Calculated properties

tetragonal BeCd3S4 (space group No. 121), (100) slab, 5.6 Å thin film
functional: HSE
calculated band gap: 1.3 eV

CrTe2I (space group C2/m), sheet, 1 layer
functional: rVV10
calculated band gap: 0.8 eV